DFT-r2SCAN predicts that the recoil ejection of O from the surface of initially bare TiN(100), then modified (N replaced by 2 O: 1.4 per nm²) (kick along the outward normal to the O atom, which has 1 O-Ti bond to the surface and is outermost, 0.71 nm² cell at 0 K) has a length of its O-Ti bond to the surface (before the kick) of 1.66 Å, a Bader charge of the kicked O (before the kick) of -0.95 e and a mean Bader charge of the Ti bonded to it (before the kick) of 1.96 e.